Ga₃PtIr₃Mn in I4₁/amd was studied in r2SCAN meta-GGA, where its density equals 15.26 g/cm³, its energy above competing phases equals 38 meV/atom, its cohesive energy equals 5.36 eV/atom and its states at Fermi level equals 0.25 per eV per atom.

K3NaIr8Zn4Ge8 in P4mm was studied in r²SCAN+rVV10, where its density equals 8.56 g/cm³, its energy above competing phases equals 30 meV/atom, its cohesive energy equals 4.63 eV/atom and its states at Fermi level equals 0.28 per eV per atom.

Mg₂AlO₅B in Pbam was studied in r2SCAN meta-GGA, where its density equals 3.44 g/cm³, its energy above competing phases equals 3 meV/atom and its cohesive energy equals 6.07 eV/atom.

GaCuLa₂O₆ in P2₁/c was studied in r2SCAN meta-GGA, where its density equals 7.22 g/cm³, its energy above competing phases equals 10 meV/atom and its cohesive energy equals 5.77 eV/atom.

Within r2SCAN meta-GGA, PaAg₂KTe₄ in C2/m is found to have a density of 6.19 g/cm³ and a cohesive energy of 3.55 eV/atom.

Within r2SCAN meta-GGA, Al₁₆Mg₁₃ in I4̄3m is found to have a density of 2.23 g/cm³, an energy above competing phases of 45 meV/atom, a cohesive energy of 2.72 eV/atom and a states at Fermi level of 0.40 per eV per atom.

Cs2K3Mg4F13 in I4/mmm was studied in r²SCAN+rVV10, where its density equals 3.88 g/cm³ and its cohesive energy equals 4.60 eV/atom.

Within r2SCAN meta-GGA, SnAl₂In₆ZnN₁₀ in P1 is found to have a density of 6.34 g/cm³, an energy above competing phases of 39 meV/atom and a cohesive energy of 4.07 eV/atom.

Within r²SCAN+U+rVV10, vanadium dioxyfluoride in P2₁/c (no spin) is found to have a density of 3.44 g/cm³.

Within r2SCAN meta-GGA, BiPr₇O₈I₈ in P4mm is found to have a density of 6.00 g/cm³ and an energy above competing phases of -3 meV/atom.

LaTaO4 in P21 was studied in r2SCAN meta-GGA, where its density equals 7.75 g/cm³, its energy above competing phases equals -53 meV/atom and its cohesive energy equals 7.39 eV/atom.

Within DFT (PBEsol), Nd2NiSn in Cmcm is found to have a density of 8.10 g/cm³, an energy above competing phases of 78 meV/atom and a states at Fermi level of 0.91 per eV per atom.

ZnCa₃Si₂ in Pnma was studied in r2SCAN meta-GGA, where its density equals 2.68 g/cm³, its energy above competing phases equals 47 meV/atom, its cohesive energy equals 3.33 eV/atom and its states at Fermi level equals 0.32 per eV per atom.

Within r²SCAN+rVV10, B₂AsP in R3m is found to have a density of 4.20 g/cm³, an energy above competing phases of 32 meV/atom and a cohesive energy of 5.08 eV/atom.

Within r2SCAN meta-GGA, Al₄Pd₂Ni₁₃Si in P4/m is found to have a density of 8.13 g/cm³, an energy above competing phases of 33 meV/atom, a cohesive energy of 4.82 eV/atom and a states at Fermi level of 0.61 per eV per atom.

Nb₅Se₄ in I4/m was studied in r2SCAN meta-GGA, where its density equals 7.60 g/cm³, its energy above competing phases equals 12 meV/atom, its cohesive energy equals 5.50 eV/atom and its states at Fermi level equals 0.53 per eV per atom.

GaInHf₃B₃ in P321 was studied in r2SCAN meta-GGA, where its density equals 10.58 g/cm³, its energy above competing phases equals 70 meV/atom, its cohesive energy equals 6.10 eV/atom and its states at Fermi level equals 0.25 per eV per atom.

Within r²SCAN+D4, GaYSe₂ in R3̄m is found to have a density of 4.84 g/cm³ and an energy above competing phases of 132 meV/atom.

Within r²SCAN+rVV10, La4Bi3Te in Cmmm is found to have a density of 7.62 g/cm³, an energy above competing phases of 0 meV/atom, a cohesive energy of 4.85 eV/atom and a states at Fermi level of 0.30 per eV per atom.

Within r2SCAN meta-GGA, B₃S₄Cl in Cmc2₁ is found to have a density of 1.61 g/cm³, an energy above competing phases of -6 meV/atom and a cohesive energy of 4.57 eV/atom.

Within r2SCAN meta-GGA, Pt₄La in P6/mmm is found to have a density of 16.23 g/cm³, an energy above competing phases of 115 meV/atom, a cohesive energy of 6.12 eV/atom and a states at Fermi level of 0.91 per eV per atom.

PdPt17S36 in P2/m was studied in r²SCAN+rVV10, where its density equals 7.55 g/cm³, its energy above competing phases equals 5 meV/atom and its cohesive energy equals 4.49 eV/atom.

Within r2SCAN meta-GGA, Ti₇TeO₁₆ in P1 is found to have a density of 4.20 g/cm³ and a cohesive energy of 6.34 eV/atom.

W₃Ti₂N₆ in P6₃/mcm was studied in r2SCAN meta-GGA, where its density equals 10.48 g/cm³, its energy above competing phases equals 85 meV/atom, its cohesive energy equals 6.66 eV/atom and its states at Fermi level equals 0.18 per eV per atom.